At the r2SCAN+rVV10 level, the reaction Si-H + H2S → Si-SH + H2 of one molecule with one Si-H bond in a-SiC:H with 42 at.% H (modeled as Si40C44H60) (at one 1.49 Å bond picked for a low transition state, with the attacked Si bonded to 1 H and 3 C, and the leaving H to 1 Si, in the product) (remark: the glass is a bond-switching model) shows a distance from the attacked Si to the molecule's S of 2.15 Å.